First-principles data

| Formula | Symmetry | Functional | Shear modulus [GPa] | Young's modulus [GPa] | Poisson ratio | Density [g/cm³] | Hydrostatic bulk modulus [GPa] | Universal anisotropy index |
|---|---|---|---|---|---|---|---|---|
| Tl2BaMo2O8 | R-3m, No. 166 | r²SCAN | 8.0 | 22.5 | 0.41 | 6.15 | 41.2 | 3.4 |
| BaCaPd2Al4 | Amm2, No. 38 | r²SCAN | 31.9 | 80.2 | 0.26 | 4.56 | 50.6 | 0.90 |
| Cu2PdF6 | C2/c | r²SCAN | 12.9 | 33.4 | 0.29 | 4.80 | 15.4 | 5.0 |
| Cu3VTe2Se2 | Cmm2 | r²SCAN | 22.4 | 56.0 | 0.25 | 5.73 | 37.0 | 0.07 |